Calculated properties

formula	symmetry	system	method	remark	result
Si-O bond breaking by HF2⁻(aq) in SiO2 modeled as a Si(OH)2F-OSiH3 cluster	-	no further explicit waters, etchant at 1 mol/L, associative path	r2SCAN-D4/SMD//B3LYP-D4	this method missed its lab check; with so few waters the separated reactants lie too high, so the etchant seems too reactive	Gibbs energy of the reactant complex relative to the separated reactants (25 °C) -19.1 kJ/mol; Gibbs energy of the first transition state relative to the separated reactants (Si-F forms, 25 °C) 4.2 kJ/mol; Gibbs energy of the intermediate relative to the separated reactants (adduct, 25 °C) -12.0 kJ/mol; Gibbs energy of the second transition state relative to the separated reactants (Si-O breaks and H transfer, 25 °C) 15.6 kJ/mol; Gibbs energy of the product complex relative to the separated reactants (25 °C) -29.3 kJ/mol
B1 MgO	-	defect pair of F at the O position and B at the Mg position, charge 0, Cs symmetry	RPBE at r2SCAN's lattice	-	mean distance from B to 2 O neighbours (for the defect's B) 1.479 Å; bond length F-Mg (the shortest at the defect) 1.862 Å
amorphous oxide of In and Zn in the atomic ratio 1:1	-	In atom (bonded to 6 O; 3.89 Å from the defect) at interstitial H (charge +1; as a hydroxyl; nearest metals Zn at 2.5 Å, Zn at 2.5 Å, Zn at 2.5 Å, In at 2.7 Å and In at 2.8 Å)	HSE06 on r2SCAN geometries	such values missed their lab check, which had only other elements; a learned potential made the glass; includes a lasting rearrangement of the glass	quadrupole coupling C_Q of ¹¹⁵In -83 MHz
cleavage of the Si–N bond of the silicon nitride cluster model Si(NH2)2(OH)-NHSiH3 by HF in aqueous solution	-	6 further explicit waters, etchant at 1 mol/L, associative path	PBE0-D3(BJ)/SMD//B3LYP-D4	this method missed its lab check	Gibbs energy of the third intermediate relative to the separated reactants (adduct, 25 °C) -47.4 kJ/mol; Gibbs energy of the fourth transition state relative to the separated reactants (Si-F forms, 25 °C) -6.1 kJ/mol; Gibbs energy of the fourth intermediate relative to the separated reactants (adduct, 25 °C) -54.5 kJ/mol; Gibbs energy of the fifth transition state relative to the separated reactants (H transfer, 25 °C) -28.5 kJ/mol; Gibbs energy of the fifth intermediate relative to the separated reactants (adduct, 25 °C) -29.3 kJ/mol; Gibbs energy of the sixth intermediate relative to the separated reactants (adduct, 25 °C) -24.7 kJ/mol
bare wurtzite ZnO(10-10)	-	band of the symmetric Hf-O stretch of O bonded to Hf and three Zn (mixed with the Zn-O stretch of O bonded to Hf and three Zn; one mode per cell) at the reacting site after the step HfCl4 → HfCl3* + Cl*, 1.3 nm² cell	rev-vdW-DF2	such values missed their lab check in r2SCAN+rVV10; the product may have lower forms	harmonic wavenumber 610 cm-1
BeO	P6_3mc, no. 186	cleavage on the (0001) plane, wurtzite structure, cut between atomic planes 1.65 Å apart, with Be outermost on one side and O on the other	PBEsol on rescaled r2SCAN geometries	not checked against measurements	peak traction (in rigid separation, estimated at r2SCAN's peak opening) 55.6 GPa
interstitial B at the coincidence interface of Si-terminated CoSi2(111) with N-terminated wurtzite AlN(000-1)	-	one solute atom per 1.10 nm², matched at 9:13 surface cells, rotated by 13.9°, AlN strained by 0.7% and 0.7%	DFT (r2SCAN)	not checked against measurements; an idealized interface, with no sites tried inside the AlN; it's nearly two separate defects in one place; may depend strongly on the coverage	segregation energy from its most stable form, which pushes one Co off its site into an interstice, in bulk CoSi2 (negative if bound) (most stable site) -1.03 eV
4H-SiC	-	defect pair of the O interstitial and Cl at the C position, 4H polytype, charge +3, on the C site with 4 Si at 1.88 to 1.90 Å	DFT (r2SCAN)	such values missed their lab check	initial-state C 1s binding-energy shift from the perfect crystal (one atom 2.8 Å from the defect's centre) 1.54 eV; initial-state Si 2p binding-energy shift from the perfect crystal (one atom 2.9 Å from the defect's centre) 0.96 eV; initial-state Si 2p binding-energy shift from the perfect crystal (one atom 3.1 Å from the defect's centre) 1.15 eV; initial-state C 1s binding-energy shift from the perfect crystal (one atom 3.1 Å from the defect's centre) 1.43 eV; initial-state C 1s binding-energy shift from the perfect crystal (one atom 3.2 Å from the defect's centre) 1.37 eV; initial-state Si 2p binding-energy shift from the perfect crystal (one atom 3.4 Å from the defect's centre) 1.96 eV
solid Fe(C18H26Si) (C18H26Si has SMILES CC1(C)C=C[C-]([Si](C)(C)[C-]2C=CC(C)(C)C=C2)C=C1)	-	molecular crystal, space group P21/c, 4 formula units per primitive cell	PBE0-D4//rev-vdW-DF2	the same calculation in rev-vdW-DF2 missed its lab check on differences between like compounds	static sublimation energy (no vibrations) 92.9 kJ/mol; sublimation enthalpy at 298 K (estimated as the static energy minus 2RT) 88.0 kJ/mol; D4 dispersion part of the static sublimation energy 107.1 kJ/mol
clean Ni(111) single-crystal surface	-	ordered monolayer of the thiol C11H22S (R-SH → RS* + ½ H2, R = undec-10-enyl), 4.81 molecules per nm², 1 per cell	r2SCAN+rVV10 on rev-vdW-DF2 geometries	this kind of calculation missed its lab check; such changes were mostly too negative	change in work function on coating -1.66 eV
the reactant complex of the gas-phase protolysis Zr(OH)3Cl + H2O → Zr(OH)4 + HCl	-	singlet	PW6B95-D3(BJ)//ωB97X-D3(BJ)	not checked against measurements	enthalpy at 298 K relative to the separated reactants -49.3 kJ/mol
α-quartz GeO2	P3_121, no. 152	Rh at the Ge position	G0W0 from r2SCAN + r2SCAN relaxation energies	less sure for a partly filled d or f shell; the host's gap may be too narrow; not converged with the cell's size; not checked against measurements	transition level above valence band (+2/+1) 1.34 eV; transition level above valence band (+1/0) 2.86 eV